DFT results

Within PET-OMat-S (machine-learned potential), Co$_{5}$Ir$_{7}$ (Cmmm) is found to have a formation energy of 0.03 eV per atom. YBi$_{3}$O$_{4}$Se$_{2}$ (Amm2) was studied in PBEsol, where its formation energy equals -1.55 eV per atom. Within MACE-MPA-0 (machine-learned potential), Ag$_{2}$In$_{2}$GeO$_{6}$ (C2/m) is found to have a formation energy of -1.31 eV per atom. SnGeS2Se2 (P222) was studied in LDA (remark: doubtful: it includes the strain energy of another functional's geometry), where its formation energy equals -0.23 eV per atom. Sc$_{6}$RuIr$_{4}$ (Immm) was studied in MACE-MPA-0 (machine-learned potential), where its formation energy equals -0.87 eV per atom. Within vdW-DF-cx, V$_{3}$Fe$_{4}$Ga (Pmmm) (remark: doubtful: it includes the strain energy of another functional's geometry) is found to have a formation energy of -0.17 eV per atom. CrPt$_{12}$Pd$_{3}$ (P4/mmm) was studied in rVV10 (remark: doubtful: it includes the strain energy of another functional's geometry), where its formation energy equals -0.04 eV per atom. Within PBEsol, tetragonal Fe$_{2}$B is found to have a formation energy of -0.36 eV per atom. In the lab, it shows a formation enthalpy of -71.2 kJ/mol, or -0.246 eV/atom (tetragonal).